Computed values

With r2SCAN, we obtain for H_i point defect near the interface of a-HfO2 on a-SiO2 (0.8 Å into the amorphous SiO2 from interface 1, bonded to 1 O at charge +1, bonded to 1 Hf at charge -1) (remark: one site in one model; a metastable level in HSE06; the H stays a proton, with its electrons on the stack's own atoms; not converged with the cell's size; the same calculation in HSE06 missed its lab check) a (+1/0) charge transition level above the a-HfO2 VBM of 4.09 eV.